Formula & Space group & Case & Functional & Remark & Result \\
\hline
arsenic atom replacing sulfur in a free-standing 1T-ZrS$_2$ monolayer & - & - & HSE06 & a further charge may be stable & highest stable charge 2 e; lowest stable charge -1 e \\
2H-AlN & - & substitutional Ir on the Al site & HSE06 & - & highest stable charge 2 e \\
ZrSiO$_4$ & I4$_1$/amd & substitutional Bi on the Zr site & HSE06 & this method missed its lab check & highest stable charge 1 e; lowest stable charge -1 e \\
wurtzite CdS & P6$_3$mc & substitutional As on the S site & r2SCAN+rVV10 with HSE06 band edges & this method missed its lab check & highest stable charge 3 e; lowest stable charge -1 e \\
2H-WS2 & P63/mmc & interstitial Cl & r2SCAN+rVV10 with HSE06 band edges & a lower state may be missing & highest stable charge 1 e; lowest stable charge -1 e \\
3C-SiC & F-43m & Sc on C's site & HSE06 & a charge may not be stable; not checked against measurements & highest stable charge 4 e \\
MgO & Fm-3m & substitutional S on the O site & DD-RSH-CAM & a further charge may be stable & highest stable charge 4 e; lowest stable charge 0.00 e \\
ScAl7N8 & Cm & Zn on Sc's site, an ordered alloy & HSE06 & a further charge may be stable; not checked against measurements & highest stable charge 0.00 e; lowest stable charge -1 e \\